Computed values

BaMgAu2Zn (I-4m2), (100) surface, slab thickness = 4.3 Å
functional: HSE
density of states within about 0.2 eV of the Fermi energy: 0.352 states/eV per atom

RuAl8 (I4/mmm), (001) surface, slab thickness = 7.8 Å
functional: DFT-LDA
remark: doubtful
density of states within about 0.2 eV of the Fermi energy: 0.361 states/eV per atom

TaCo2Ni (R-3m), (0001) surface, slab thickness = 12.3 Å
functional: r²SCAN
density of states within about 0.2 eV of the Fermi energy: 0.593 states/eV per atom
electron spin polarization in an energy window around EF: -69.25 %
highest spin magnetic moment among all atomic sites: 1.169 μB

Fe3Co3Pt2Ni2 (P4mm), (110) surface, slab thickness = 5.9 Å
functional: GGA-PBEsol
density of states within about 0.2 eV of the Fermi energy: 1.116 states/eV per atom
electron spin polarization in an energy window around EF: -49.45 %
highest spin magnetic moment among all atomic sites: 2.959 μB

Ti2IrGe2 (P4/mnc), (100) surface, 9.6 Å film
functional: HSE03
density of states within about 0.2 eV of the Fermi energy: 0.371 states/eV per atom

Sc4ZrN4 (I4/m)
functional: GGA-PBEsol
density of states within about 0.2 eV of the Fermi energy: 0.304 states/eV per atom
shear modulus (VRH average): 126.5 GPa
Hill Young's modulus EH: 307.1 GPa
single-crystal elastic constant C11: 351.0 GPa
single-crystal elastic constant C12: 77.35 GPa
single-crystal elastic constant C13: 100.1 GPa

TiRh2Si (I4/mmm)
functional: r²SCAN
density of states within about 0.2 eV of the Fermi energy: 0.393 states/eV per atom
⟨vF⟩: 2.932 10⁵ m/s

MgZrZn2, (110)-oriented film, ≈9-Å-thick layer
functional: HISS
density of states within about 0.2 eV of the Fermi energy: 0.457 states/eV per atom

NbPd2Al3 (P4/mmm), (101) surface, 8.5 Å film
functional: r²SCAN
density of states within about 0.2 eV of the Fermi energy: 0.483 states/eV per atom

Co3Zn (P-6m2), (11-20) surface, slab thickness = 3.8 Å
functional: HSE
remark: doubtful: the cells may be in different spin or electronic states, so their differences needn't come from the stated change
density of states within about 0.2 eV of the Fermi energy: 0.250 states/eV per atom
electron spin polarization in an energy window around EF: -0.25 %
highest spin magnetic moment among all atomic sites: 2.309 μB

TiTa2NbC4 (I-4m2), (100) surface, slab thickness = 6.6 Å
functional: r²SCAN
density of states within about 0.2 eV of the Fermi energy: 0.306 states/eV per atom

Zr2SSeTe2 (Pm)
functional: optB86b-vdW
density of states within about 0.2 eV of the Fermi energy: 0.203 states/eV per atom

Co5Cu (P-6m2), (11-20) surface, 7.4 Å film
functional: GGA-PBEsol
density of states within about 0.2 eV of the Fermi energy: 0.959 states/eV per atom
electron spin polarization in an energy window around EF: -62.98 %
highest spin magnetic moment among all atomic sites: 1.910 μB

FeCr2Se4 (C2/m), (110) surface, slab thickness = 17.0 Å
functional: HSE
remark: doubtful: the run may have ended in a false, metastable or unconverged electronic or spin state
density of states within about 0.2 eV of the Fermi energy: 0.113 states/eV per atom
electron spin polarization in an energy window around EF: 81.94 %
highest spin magnetic moment among all atomic sites: 3.224 μB

UIrSi3 (I4mm)
functional: PBEsol+SOC
remark: doubtful
density of states within about 0.2 eV of the Fermi energy: 1.213 states/eV per atom
highest spin magnetic moment among all atomic sites: 1.448 μB
max. abs. orbital moment on a single atom: 1.937 μB

WAl (P4/nmm), (001) surface, 11.6 Å film
functional: r²SCAN
density of states within about 0.2 eV of the Fermi energy: 0.116 states/eV per atom